Within r2SCAN+rVV10, a C atom (in CH2O; bonded to 2 H and O, and to O of the surface) of reacted HCHO (turned into CH3O2 (with OH from the slab, on Si)) on α-SiO2(0001) (quartz) with 9.7 geminal Si–OH groups per nm² (adsorbed at a surface density of 0.70 × 10¹⁴ per cm²) (remark: other products may be lower) is found to have a d(C–H) of 1.09 Å, a d(C–O) of 1.44 Å, a bond length between adsorbate C and surface O of 1.38 Å and a height h above the top non-H atom of the adsorbate-free slab of 1.3 Å.